Computed values

SrCa2Au3 (space group P4/mmm), (101) surface, 6.9 Å film by r²SCAN -> mean distance to the nearest neighbour 2.970 Å, distance between the film's outermost nuclei 6.061 Å, shortest distance between two atoms 2.797 Å
hexagonal InSnSb (space group P63mc) by PET-MAD-S 1.6 (machine-learned potential) -> formation energy 0.02 eV/atom
tetragonal Pu2Ni2In(100) surface (space group P4/mbm), 14.2 Å thick film by PBEsol (remark: not the ground state) -> magnetic moment 2.09 μB/atom
half-Heusler ThRhSb, point defect P_Sb, site fraction 1/8 by r²SCAN -> calculated widest gap near the Fermi level 0.845 eV, calculated gap between filled and empty levels 0.845 eV
monoclinic HfTi4MoN6 (space group C2/m) by r²SCAN -> density of states within about 0.4 eV of the Fermi level 0.394 states/eV per atom
CaCu2Si (space group R-3m) by r2SCAN+rVV10 (remark: doubtful: it includes the strain energy of another functional's geometry) -> formation energy -0.32 eV/atom
Ta4CoRu7Al4 (space group P-43m) by HSE06 -> density of states within about 0.4 eV of the Fermi level 0.068 states/eV per atom, spin polarisation near the Fermi level 86.49 %, largest spin moment on one atom 1.571 μB
rhombohedral MgCd5S2Se4 (space group R3), point defect P_Se (next to 3 Cd and 1 Mg), site fraction 1/8 by HSE06 -> calculated widest gap near the Fermi level 0.719 eV, calculated gap between filled and empty levels 0.694 eV, net spin moment of the cell 1 μB, largest spin moment on one atom 0.445 μB
triclinic BaMg11Zn (space group P-1), neutral point defect Zn_Mg (next to 2 Ba, 9 Mg and 1 Zn), supercell of 26 atoms by r2SCAN+rVV10 -> density of states within about 0.4 eV of the Fermi level 0.423 states/eV per atom
3R-GaSe, point defect Zn_Se (site 2 of 2), site fraction 1/14 by r2SCAN+D3(BJ) -> substitution energy 3.70 eV
TaIr2Ga (space group I4/mmm), (100) surface, 6.0 Å film by r²SCAN -> work function 4.87 eV
cubic Y6Al2N(111) surface (space group Fm-3m), 11.0 Å thick film by HSE06 -> work function 3.54 eV